Computed values

compound & system & theory & remark & E(+1/0) − E$_{V}$, with E$_{V}$ of GaN [eV] \\
\hline
an O vacancy with added H near the interface of SiO2 on the polar faces of GaN & 0.7 Å into the amorphous SiO2 from interface 1, the Ga face, (0001), of GaN against SiO2 & TASK & one site in one model; a metastable level in HSE06; the same calculation in HSE06 missed its lab check & 2.22 \\